First-principles data

B2 AlPt
functional: r2SCAN
total magnetic moment per atom: 0.00 μB/atom

TiCr2O5 in P-1, No. 2
functional: r²SCAN+U
total magnetic moment per atom: 0.00 μB/atom

SrZnB2O5 in C2221
functional: PBE
total magnetic moment per atom: 0.00 μB/atom

YAgSe2 in I41/amd
functional: HSEsol
total magnetic moment per atom: 0.00 μB/atom